scandium indium sulfide (ScInS2) (P63/mmc) | AM05 | effective mass of electrons 0.40 mₑ
cesium potassium scandium telluride (CsKSc2Te4) (C2/m) | PBEsol (remark: doubtful) | effective mass of electrons 0.61 mₑ
Cs2MgCdSbAs (I212121) | mBEEF | effective mass of electrons 0.18 mₑ
Na2CdBrCl3 (Amm2) | PBEsol | effective mass of electrons 0.40 mₑ
Ir4P3N5 (P1) | LDA (remark: doubtful) | effective mass of electrons 1.54 mₑ
barium silver iodide (BaAgI3) (C2/m) | HSE06 | effective mass of electrons 0.29 mₑ
Ta2Te8ICl (P1) | rMGGAC (remark: doubtful) | effective mass of electrons 0.55 mₑ
SrCaSCl2 (P2/m) | r2SCAN+D4 | effective mass of electrons 0.73 mₑ
AlGa2Si3P3 (Cm) | LDA (remark: doubtful) | effective mass of electrons 0.32 mₑ
K2AgAuZrTe4 (C222) | r2SCAN | effective mass of electrons 0.62 mₑ
NbIrPb (F-43m) | EV93 | effective mass of electrons 0.23 mₑ
Al2AsSb (Pmc21) | PBEsol | effective mass of electrons 0.16 mₑ
magnesium tantalum oxide (MgTa2O6) (C2/m) | r2SCAN (remark: doubtful) | effective mass of electrons 1.63 mₑ
YTaN2O (Pmc21) | optB86b-vdW (remark: doubtful) | effective mass of electrons 1.07 mₑ
Ge3S2I2 (C2/m) | HSE06 | effective mass of electrons 0.21 mₑ
Zn3Al3AsP2S3 (Cm) | PBEsol | effective mass of electrons 0.19 mₑ
Zn5STe4 (Imm2) | vdW-DF2 | effective mass of electrons 0.08 mₑ
Sn3SiO8 (P3) | r2SCAN-L | effective mass of electrons 0.50 mₑ
Na2PbGeCl6 (R3) | vdW-DF3-opt2 (remark: doubtful) | effective mass of electrons 0.92 mₑ
strontium aluminum gallium arsenide (Sr6AlGa3As8) (P1) | PBEsol | effective mass of electrons 0.32 mₑ
MgCd3SeTe3 (P3m1) | PBEsol | effective mass of electrons 0.09 mₑ
ZrSe2I2 (C2/m) | r2SCAN+SOC (remark: doubtful) | effective mass of electrons 1.16 mₑ
CsRbZn2P2 (P-3m1) | PBEsol | effective mass of electrons 0.36 mₑ
beryllium zinc telluride (BeZnTe2) (Cm) | PBEsol (remark: doubtful) | effective mass of electrons 0.29 mₑ